| Compound | Space group | System | Method | Remark | Result |
|---|---|---|---|---|---|
| MnCoAl | P4/nmm | - | DFT-PBEsol | - | density ρ 6.932 g/cm^3; avg. NN distance rNN 2.399 Å; a 2.764 Å; cell length c 8.833 Å; average nearest-neighbor distance at the 8-coordinate Co site 2.432 Å |
| BeZn2O3 | Imm2 | - | DFT-r2SCAN | - | atomic volume 9.9 A^3/atom |
| InAl4PAs4 | R3m | - | DFT-PBEsol | - | S-wave velocity of the polycrystalline material 3.073 km s⁻¹; θD from elastic constants 356.3 K |
| CoNi5 | P4/mmm | -0.8% uniaxial deformation along [110] | HSE03 | doubtful: this method may have relaxed the cell to another structure than the given one | energy relative to the unstrained structure 0.285 meV per atom; uniaxial normal stress (compression negative) -0.929 GPa |
| CaIn2Te4 | I4/m | - | DFT (LDA) | - | hole effective mass mh* harmonically averaged over directions 0.256 m₀; GH 11.28 GPa; Hill Young's modulus EH 28.55 GPa; c11 37.05 GPa; c12 11.68 GPa |
| BaVN3 | Cmcm | P = 16 GPa | DFT-HSE06 | doubtful | theoretical VBM–CBM gap 0.32 eV |
| MoCuZn2 | P4/mmm | - | DFT-r2SCAN | - | formation energy per atom -0.01 eV/atom |
| LaHS2 | P21/m | -2% uniaxial strain along [100] | DFT-PBEsol | - | energy relative to the unstrained structure 1.757 meV per atom; uniaxial normal stress (compression negative) -1.286 GPa |
| TaNbGe3As | Cm | - | DFT-HSE06 | - | formation energy per atom -0.15 eV/atom |
| BeZnCd2S4 | P-42m | - | PBEsol+D3(BJ) | - | static dielectric constant 9.1 |
| ScNi4Au | F-43m | +1.2% uniaxial deformation along [111] | PET-MAD-S 1.6 (machine-learned potential) | - | energy relative to the unstrained structure 1.214 meV per atom; uniaxial normal stress (compression negative) 2.504 GPa |
| HfZrNbTe6 | P3m1 | - | HSE12s+SOC | - | DOS within ~0.2 eV of EF 0.362 states/eV per atom |
| YAgS2 | C2 | - | mBJ | - | hole effective mass mh* harmonically averaged over directions 0.740 m₀ |
| K2CaCl4 | C2/m | - | r²SCAN+D3(BJ) | without LO-TO splitting | ω_max(Γ) 255 1/cm |
| Sr2Mn2SnGe | Imma | - | PBEsol+DMFT | not the ground state | max. long-lived d moment (PM state) 3.427 μ_B; largest instantaneous d-shell magnetic moment 3.583 μ_B |
| VSnS2Te2 | P3m1 | - | rVV10 | - | c13 16.34 GPa; c33 38.14 GPa; c44 9.96 GPa; largest single-site spin moment (m_max) 1.237 μ_B; Hill-averaged Poisson ratio 0.298 |